Computed values

* TaO2(100) [P42/mnm] deposited on SnS(100) [Pnma]: r2SCAN+rVV10 (remark: this method failed a lab check: work of separation) work of separation 0.255 J/m2
* NaCl(100) [Fm-3m] deposited on RbTmS2(10-11) [R-3m]: r2SCAN+rVV10 work of separation 0.234 J/m2, smallest cross-interface atomic separation 2.75 Å, interface dipole potential step ΔV 0.703 eV